| Compound | Theory | Isotropic shear modulus [GPa] | Isotropic Young's modulus [GPa] | Isotropic Poisson's ratio | Elastic constant C11 [GPa] | Elastic constant C12 [GPa] | Elastic constant C13 [GPa] |
|---|---|---|---|---|---|---|---|
| tetragonal F4LiLu | r2SCAN | 35.6 | 94.9 | 0.331 | 138 | 59.3 | 68.0 |